compound & symmetry & case & functional & remark & average DOS within approximately ±0.4 eV of the Fermi level [states/eV per atom] \\
\hline
ScSbSeTe2 & R3m, #160 & Bi_Te (next to 3 Sc), 1 in 14 & PBE+D3(BJ) & doubtful & 0.157 \\